Calculated properties

Within transition-state theory on r²SCAN+rVV10, the reaction BuNH2 → C4H10N* + H* (by C-H scission; BuNH2 = butylamine) on clean (110) facet of W (1.13 nm² slab cell, gas phase at 10 Pa) (remark: this method missed its lab check on sticking probabilities) is found to have an activation energy for reaction out of the adsorbed state from the Arrhenius equation at 250 °C of 0.40 eV, a log10 of the prefactor of the reaction from the adsorbed state in s⁻¹ at 250 °C of 12.3, a decadic logarithm of the rate coefficient in s⁻¹ for reaction out of the adsorbed state at 250 °C of 8.5, a log10(k$_{rev}$/s⁻¹) at 250 °C of 1.6 and a log10 γ (γ = reaction probability per collision) at 250 °C of 0.0.
The reaction O-H* + Ir(acac)3 → O-Ir(acac)2* + Hacac (Ir(acac)3 = tris(acetylacetonato)iridium) at a full inhibitor layer of (dimethylamino)trimethylsilane (bound by SiMe3(NMe2) + H* → SiC3H9* + C2H7N; 2.8 per nm²) on amorphous SiO2 with 4.1 OH per nm² (1.45 nm² cell, gas at 10 Pa) was studied in transition-state theory on ωB97M-V//r²SCAN+rVV10 (remark: not checked against measurements; crowded by its periodic images; from a constrained structure, not a true saddle; one patch of a glass that a learned potential made; the slab has a lower form; with estimated vibrations), where its activation energy for reaction out of the adsorbed state from the Arrhenius equation at 250 °C equals 4.22 eV and its decadic logarithm of the rate coefficient in s⁻¹ for reaction out of the adsorbed state at 250 °C equals -30.2.
Within transition-state theory on HSE06-D3(BJ)//r²SCAN+rVV10, the reaction O-H* + MoO2Cl2 → O-MoO2Cl* + HCl at a full inhibitor layer of ethanethiol (bound by EtSH + OH* → C2H5S* + H2O; 4.5 per nm²), less one molecule per cell, on amorphous Al$_{2}$O$_{3}$ with 7.2 OH/nm² (1.11 nm² slab cell, gas phase at 10 Pa) (remark: not checked against measurements; one patch of a glass that a learned potential made; the slab has a lower form; with estimated vibrations) is found to have an activation energy for reaction out of the adsorbed state from the Arrhenius equation at 400 °C of 0.59 eV, a decadic logarithm of the rate coefficient in s⁻¹ for reaction out of the adsorbed state at 400 °C of 8.8, a log10(k$_{rev}$/s⁻¹) at 400 °C of 10.6 and a log10 γ (γ = reaction probability per collision) at 400 °C of -0.2.
Within transition-state theory on optB88-vdW//r²SCAN+rVV10, the reaction [C6H6N]* + HfCl4 → Cl* + [C6H6N]HfCl3 at a full inhibitor layer of aniline (bound by aniline → C6H6N* + H*; 4.5 per nm²), less one molecule per cell, on clean TiSi$_{2}$(001) with the C54 structure (1.57 nm² slab cell, gas phase at 10 Pa) (remark: not checked against measurements; from a constrained structure, not a true saddle; the products lie above the transition state; the slab has a lower form; with estimated vibrations) is found to have an activation energy for reaction out of the adsorbed state from the Arrhenius equation at 250 °C of 0.57 eV, a decadic logarithm of the rate coefficient in s⁻¹ for reaction out of the adsorbed state at 250 °C of 7.6 and a log10 γ (γ = reaction probability per collision) at 250 °C of -4.2.
Within transition-state theory on rev-vdW-DF2//r²SCAN+rVV10, the reaction O-H* + MoO2Cl2 → O-MoO2Cl* + HCl at a full inhibitor layer of trimethoxy(propyl)silane (bound by Si(nPr)(OMe)3 + H* → SiC5H13O2* + CH4O; 2.5 per nm²) on amorphous HfO2 with 6.7 OH per nm² (1.19 nm² cell, gas at 10 Pa) (remark: not checked against measurements; from a constrained structure, not a true saddle; one patch of a glass that a learned potential made; with estimated vibrations) is found to have an activation energy for reaction out of the adsorbed state from the Arrhenius equation at 400 °C of 1.33 eV, a decadic logarithm of the rate coefficient in s⁻¹ for reaction out of the adsorbed state at 400 °C of 1.8 and a log10 γ (γ = reaction probability per collision) at 400 °C of -13.2.
The reaction HfCl4 → HfCl3* + Cl* at a full inhibitor layer of pyridine (bound by pyridine → pyridine*; 2.5 per nm²), less one molecule per cell, on bare Ru(0001) (1.57 nm² cell, gas at 10 Pa) was studied in transition-state theory on optB88-vdW//r²SCAN+rVV10 (remark: not checked against measurements; an unconfirmed saddle; the inhibitors move aside, over an unknown barrier; with estimated vibrations), where its activation energy for reaction out of the adsorbed state from the Arrhenius equation at 250 °C equals 0.85 eV, its decadic logarithm of the rate coefficient in s⁻¹ for reaction out of the adsorbed state at 250 °C equals 4.9, its log10(k$_{rev}$/s⁻¹) at 250 °C equals 4.6 and its log10 of the site-normalized forward reaction rate in s⁻¹ at 250 °C, treating the reaction as irreversible equals 4.0.
The reaction Cu(hfac)2 → Cu(hfac)* + hfac* (Cu(hfac)2 = bis(hexafluoroacetylacetonato)copper) on bare Cu(111) (1.48 nm² cell, gas at 10 Pa) was studied in transition-state theory on r²SCAN+rVV10 (remark: this method missed its lab check on sticking probabilities; a lower, reacted state exists; the adsorbed molecule has a nearly broken bond), where its activation energy for reaction out of the adsorbed state from the Arrhenius equation at 250 °C equals 0.06 eV, its log10 of the prefactor of the reaction from the adsorbed state in s⁻¹ at 250 °C equals 11.8, its decadic logarithm of the rate coefficient in s⁻¹ for reaction out of the adsorbed state at 250 °C equals 11.2 and its log10 of the site-normalized forward reaction rate in s⁻¹ at 250 °C, treating the reaction as irreversible equals 4.0.
Within transition-state theory on r²SCAN+rVV10, the reaction N-H* + HfCp(NMe2)3 → N-Hf(C5H5)(NMe2)2* + HNMe2 (HfCp(NMe2)3 = (cyclopentadienyl)tris(dimethylamido)hafnium) at a full inhibitor layer of 2,2,6,6-tetramethyl-3,5-heptanedione (enol) (bound by Hthd + NH2* → C11H19O2* + NH3; 1.7 per nm²) on a-Si$_{3}$N$_{4}$ slab terminated by NH$_{2}$ (4.3 nm⁻²) and NH (4.3 nm⁻²) (1.16 nm² slab cell, gas phase at 10 Pa) (remark: not checked against measurements; from a constrained structure, not a true saddle; its edge-sharing tetrahedra may be unusually reactive; one patch of a glass that a learned potential made; the slab has a lower form; with estimated vibrations) is found to have an activation energy for reaction out of the adsorbed state from the Arrhenius equation at 250 °C of 7.17 eV, a log10 of the prefactor of the reaction from the adsorbed state in s⁻¹ at 250 °C of 11.0, a decadic logarithm of the rate coefficient in s⁻¹ for reaction out of the adsorbed state at 250 °C of -58.0 and a log10 γ (γ = reaction probability per collision) at 250 °C of -71.1.